Within LAK on r2SCAN geometries, a Zn atom (bonded to 4 O; 3.39 Å from the defect) at an O vacancy holding one H (charge -1; as H on metal; the missing O was bonded to 2 In and 2 Zn; nearest metals Zn at 1.9 Å, In at 1.9 Å, Zn at 2.1 Å, In at 2.4 Å and Zn at 2.7 Å) in amorphous ternary oxide containing indium and zinc in a mole ratio of 1 to 3 (remark: such values missed their lab check; a learned potential made the glass; it may ionize in a larger cell; metals trap two of the electrons, and in HSE06 such forms are almost never as stable as charge +1) is found to have a ⁶⁷Zn quadrupolar coupling constant C_Q of 21.1 MHz.
Within HSE06 on r2SCAN geometries, a Zn atom (neighbours O at 1.97, 1.98 and 2.01 Å; H at 1.58 Å; nearest metal Zn at 2.72 Å; 1.58 Å from the defect) at interstitial H (charge -1; as H on metal; nearest metals Zn at 1.6 Å, Zn at 1.8 Å, Zn at 2.2 Å, Zn at 3.3 Å and Zn at 3.3 Å) in amorphous In-Zn oxide (In:Zn = 1:5) (remark: such values missed their lab check; a learned potential made the glass; usually not the lowest form at this charge; includes a lasting rearrangement of the glass) is found to have a ⁶⁷Zn quadrupolar coupling constant C_Q of -20.5 MHz and an asymmetry parameter η of the electric field gradient tensor of 0.33.